Computed values

| Formula | Case | Theory | Remark | Vacuum-referenced CBM projected on the upper half of the slab [eV] |
|---|---|---|---|---|
| a rearranged form of bare β-Si3N4(0001), after replacing 2 N by 3 O at 4.0 places per nm² | 1.50 nm² cell | HSE06//r2SCAN+rVV10 | a rebuilt layer, which a real surface needn't reach | -2.46 |